Simulation summary

Crystal & Symmetry & System & Theory & Remark & Calculated energy band gap [eV] \\
\hline
Na2ZrSe3 & C2/m & - & LDA (VWN) & - & 1.22 \\
monoclinic Sr2TaNbO7 & Cm & (001) biaxial strain, ε = -4.5% & B1WC & - & 5.71 \\
tetragonal AgCu2SbTe4 & I-42m & P = 2 GPa & DFT-HSE06 & doubtful & 0.41 \\
triclinic gallium chloride & P-1 & P = 1.5 GPa & evGW@r²SCAN & - & 7.52 \\
In2Se5S & P1 & - & HSE06+D3(BJ) & - & 1.39 \\
tetragonal TbRu2B2 & I4/mmm & -1.5% axial strain in the [110] direction & HSEsol & - & 0.00 \\
tetragonal AlB3N4 & P-4m2 & +3.6% biaxial (001) strain at constant perpendicular cell length & GFN1-xTB (tight binding) & - & 2.13 \\
orthorhombic MoRh2Pt & Cmmm & - & DFT-HSE06 & - & 0.00 \\